{"formula": "AlH3I adsorbed on Al-terminated Al3Ti(110)", "xc": "RPBE//rev-vdW-DF2", "remark": "the same calculation in rev-vdW-DF2 missed its lab check; some starts fell apart, so it may be short-lived", "formation energy referenced to solid Al and gas-phase HI and H2 [eV]": -1.48}
{"formula": "Cl in place of an interfacial Al atom in the NiAl(110)/Ru(0001) coincidence cell", "case": "substituting on the most compressed Al site, one solute atom per 0.93 nm², matched at 8:15 surface cells, rotated by 30°, Ru strained by -0.2% and -2.2%", "xc": "DFT-r2SCAN", "remark": "not checked against measurements; an idealized interface, with no sites tried inside the Ru", "segregation energy relative to a substitutional site in bulk NiAl (negative = favorable segregation) [eV]": -0.39}
{"formula": "porous OSG (SiCOH) network of composition Si27C18O45H54 with three Si atoms for every two methyl groups", "case": "reaction Si-CH3 + HCl → Si-Cl + CH4 of one molecule with one Si-CH3 bond, for one representative 1.83 Å Si–C bond, attacked Si coordinated by 3 O and 1 C, leaving C by 3 H and 1 Si, at 110°, 110° and 112° to the breaking bond", "xc": "r2SCAN+rVV10", "remark": "this method missed its lab check on reaction energies; the glass is a bond-switching model", "E(reacted glass) + E(gas-phase by-product) − E(pristine glass) − E(gas-phase reactant) [eV]": -1.02}
{"formula": "Mo2OsB2", "sg": "Pnnm", "case": "r2SCAN structure, axes c < a < b", "xc": "PBEsol + Boltzmann transport with a constant mean free path", "remark": "not checked against measurements", "orbital magnetoresistance with the field perpendicular to the current (three-axis average, field × mean free path = 100 T nm) [%]": 3.7, "orbital magnetoresistance with the field perpendicular to the current (three-axis average, field × mean free path = 1000 T nm) [%]": 69, "orbital Δρ/ρ (B ∥ I, three-axis average, Bℓ = 100 T nm) [%]": 2.0, "orbital Δρ/ρ (B ∥ I, three-axis average, Bℓ = 1000 T nm) [%]": 28}
{"formula": "CH2OH(ads) → CHOH(ads) + H(ads) on the Ir(111) surface", "xc": "harmonic transition-state theory on RPBE//rev-vdW-DF2", "log10(k1/s⁻¹), forward step, T = 200 °C": 8.6, "log10(k1/s⁻¹), forward step, T = 300 °C": 9.3, "log10(k1/s⁻¹), forward step, T = 400 °C": 9.9, "lg(k_rev/s⁻¹) at 300 °C, site-normalised, unit coverages": 3.5}
{"formula": "Si-Si oxidation in the Si(SiH3)F2-SiH3 silicon cluster model by H2SO5(aq)", "case": "microsolvated by 3 additional waters, 1 M etchant with its components preassociated, oxidation via a stepwise route", "xc": "LC-ωPBE-D3(BJ)/SMD//B3LYP-D4", "remark": "this method missed its lab check; a structure keeps a stray imaginary mode", "ΔG(separated reactants → reactant complex) at 25 °C [kJ/mol]": 19.1}
{"formula": "α-cristobalite SiO2(101) with 4.9 Q³ silanols/nm²", "case": "surface O atom (bonded to H and Si, and to Nb of the adsorbate; donating an H bond to O; level with the adsorbate-free surface's top heavy atom) beside intact adsorbed Nb(OEt)5, surface concentration Γ = 0.61 nm⁻²", "xc": "PBEsol ΔSCF on r2SCAN+rVV10 geometries", "remark": "its lab check passed, but had no case like this", "O 1s binding energy (referenced to the vacuum level of the adsorbate-free surface, calibrated to one measured line) [eV]": 538.69, "binding energy offset of the oxygen 1s photoemission peak from the substrate's own peak [eV]": 0.75}
{"formula": "0.50 ML O/Mo(110) in the (2×1) phase (3-fold hollow sites)", "case": "full inhibitor layer of (dimethylamino)trimethylsilane (bound by SiMe3(NMe2) → SiC3H9* + C2H6N*), 1.82 nm² periodic slab, molecular surface concentration 1.1 nm⁻²", "xc": "rev-vdW-DF2//r2SCAN+rVV10", "remark": "r2SCAN+rVV10 missed its lab check on layers' densities and losses; sensitive to the site", "average reaction energy per molecule [eV]": -1.93, "reaction energy for refilling the vacancy left by the most weakly bound molecule [eV]": -1.90}
{"formula": "chlorinated α-Al2O3(0001), with 5.1 terminal Cl and 5.1 bridging OH per nm²", "case": "band of the bend of OH bonded to three Al (the higher in wavenumber of 2 such; 7 modes per cell), lateral cell size 1.4 nm²", "xc": "rev-vdW-DF2", "remark": "not checked against measurements", "absolute IR intensity A per cell (E-field perpendicular to the surface) [km/mol]": 120}
{"formula": "polar orthorhombic (Pca21) HfO2 with La on 6.25% of the cation sites, Sc on 6.25% of the cation sites and compensating vacancies on 3.12% of the O sites", "case": "stress-free, one quasi-random Hf28La2Sc2O62 cell, uniform polarization reversal with the polar and spacer layers swapping roles", "xc": "HSE06 on r2SCAN+rVV10 geometries", "calculated band gap Eg (at the transition state) [eV]": 5.36}
{"formula": "gas-phase reaction GaMe3(NH3) → GaMe3 + NH3", "xc": "PBE0-D3(BJ)", "d(Ga-N) to the leaving ligand in the reactant [Å]": 2.189, "sum of Wiberg-Mayer bond orders to the leaving ligand": 0.38, "relaxed force constant of the breaking bond [N/m]": 66, "QTAIM charge of the leaving ligand in the reactant [e]": 0.10, "electronic dissociation energy to unrelaxed fragments [kJ/mol]": 87}
{"formula": "monoclinic zirconium dioxide", "case": "oxygen vacancies, O site, CN = 4, charge state q = +2", "xc": "DFT-HSE06", "remark": "a lower structure may have been missed; this charge state may not be the stable one", "d(vac–O) for the 4th nearest O atom [Å]": 2.47}
{"formula": "interstitial O in a non-crystalline In-Ga-Zn mixed oxide (In:Ga:Zn = 4:1:1 by moles of metal)", "case": "at a site where it relaxes in charge state 0 to a peroxide ion, with O–In bonds of 2.10 and 2.37 Å on one O and 2.23 and 2.28 Å on the other", "xc": "HSE06 (relaxed in HSE06)", "remark": "a learned potential made the glass; not checked against measurements, and a related check on crystals missed; one site in one model", "E(-2/0) - E_VBM [eV]": 1.40}
{"formula": "CH3C(O)CH2O_ads on copper (111)", "xc": "RPBE//rev-vdW-DF2", "remark": "the same calculation in rev-vdW-DF2 missed its lab check", "E_form (ref. CH4(g), H2O(g), H2(g)) [eV]": 4.84}
{"formula": "amorphous In-Ga-Zn oxide (In:Ga:Zn = 2:2:1)", "case": "In atom (bonded to 5 O and 1 H; to 5 O without the defect; 2.22 Å from the defect) at interstitial H (charge -1; as H on metal; nearest metals In at 1.9 Å, In at 2.0 Å, In at 2.2 Å, Zn at 2.9 Å and Ga at 3.2 Å)", "xc": "DFT-r2SCAN", "remark": "such values missed their lab check, which had only other elements; a learned potential made the glass; usually not the lowest form at this charge; the sign means little, as η is near 1", "¹¹⁵In NMR quadrupolar coupling parameter C_Q [MHz]": -157, "EFG asymmetry parameter η": 0.93}
{"formula": "fragmentation pathway [HCOF]⁺ → HCO + [F]⁺ (gas phase)", "xc": "ωB97M-V//ωB97X-D3(BJ)", "remark": "not checked against measurements", "ΔE of dissociation at 0 K [eV]": 10.39}
{"formula": "SiO2/Si0.75Ge0.25(110) strained to Si", "case": "Si dangling bond (backed by three Si, a centre of the Pb family) near the interface, 0.9 Å into the Si0.75Ge0.25 from interface 1, total charge 0, reaction: Si• + HCl → Si-Cl + H", "xc": "RPBE", "remark": "one path at one site in one model; the released atom ends up bonded, not free; not checked against measurements", "initial-state energy, EIS, with the lone neutral dangling bond and HCl in the gas phase as the energy zero [eV]": 1.64, "energy of the transition state with respect to the neutral dangling bond plus free HCl [eV]": 1.85, "reaction energy at infinite separation of reactants and products [eV]": 1.33}
{"formula": "a-In-Zn-O (In:Zn = 1:2) containing an H_i defect", "case": "realization no. 2 of the 156-atom cell, electron chemical potential at the CBM, atomic reference ½H2", "xc": "HSE06 (relaxed in HSE06)", "remark": "a learned potential made the glass; not checked against measurements; corrected for the glass's own relaxation", "defect formation energy at the lowest-energy site, q = +1 [eV]": -1.49}
{"formula": "gas-phase reaction Si(CH3)2(N(CH3)2)2 + cyclo[OSiH2OSiH2] → Si(CH3)2(N(CH3)2)(OSiH2OSiH2N(CH3)2)", "case": "second reactant: a molecular model of a siloxane ring of two Si; surface modeled: silica", "xc": "transition-state theory with Eckart tunneling on PBE0-D3(BJ)//ωB97X-D3(BJ)", "remark": "not checked against measurements; overstated, as the saddle lies below the reactants", "base-10 logarithm of the limiting high-pressure rate constant k∞ in cm³ molecule⁻¹ s⁻¹ at 100 °C": -18.5, "base-10 logarithm of the limiting high-pressure rate constant k∞ in cm³ molecule⁻¹ s⁻¹ at 200 °C": -18.0, "base-10 logarithm of the limiting high-pressure rate constant k∞ in cm³ molecule⁻¹ s⁻¹ at 300 °C": -17.7, "base-10 logarithm of the limiting high-pressure rate constant k∞ in cm³ molecule⁻¹ s⁻¹ at 400 °C": -17.4}
{"formula": "Ge(100)-(2×1) surface with every surface dimer terminated by one Cl per atom", "case": "etch step (*Ge)GeCl3 → *GeCl + GeCl2(g) (GeCl2 leaving; once the site has reacted with 2 HCl), lateral cell area of 1.28 nm²", "xc": "HSE06-D3(BJ)//r2SCAN+rVV10", "remark": "not checked against measurements; includes the strain of a crowded layer", "reaction energy to the adsorbed products, before desorption [eV]": 0.19}
{"formula": "Si substituting for one Ir atom at a depth of 4.4 Å in Al/Ir-terminated IrAl(110)", "xc": "r2SCAN+rVV10 on rescaled rev-vdW-DF2 geometries", "remark": "the same calculation in rev-vdW-DF2 missed its lab check on pure metals", "Si_Ir defect formation energy with chemical potentials from solid Si and solid Ir [eV]": 3.30}
{"formula": "amorphous GeS2", "case": "reaction Ge-S + HF → Ge-F + H-S of one molecule with one Ge-S bond, at one 2.35 Å bond picked for a low transition state, with the attacked Ge bonded to 2 S, and the leaving S to 2 Ge at an angle of 83° to the bond, with the molecule beside it, before it reacts", "xc": "r2SCAN+rVV10", "remark": "a learned potential made the glass", "distance between the attacked Ge and the leaving S [Å]": 2.33, "internuclear distance r between the attacked germanium and the fluorine of the attacking molecule [Å]": 3.50, "d(F_molecule–H_transferred) [Å]": 0.97, "interatomic distance between the departing S and the migrating H [Å]": 3.41}
{"formula": "gas-phase reaction TaF4(NEtMe) → TaHF4 + MeN=CHMe", "xc": "transition-state theory on ωB97M(2)//PBE0-D3(BJ)", "remark": "not checked against measurements; the saddle lies below the separated products", "log10 k_uni (s⁻¹) in the high-pressure limit at 200 °C": -5.9, "log10 k_uni (s⁻¹) in the high-pressure limit at 300 °C": -2.6, "log10 k_uni (s⁻¹) in the high-pressure limit at 400 °C": -0.3}
{"formula": "rutile TiO2 with 1 Ti replaced by Mg and 2 by Ta in a supercell of 16 formula units", "case": "lowest-energy configuration found, relaxed to zero stress, space group Cm", "xc": "r2SCAN+rVV10", "remark": "not checked against measurements; the rutile cell can't hold a distortion that may lower it", "maximum deviation of oxygen from its ideal crystallographic position [Å]": 0.10}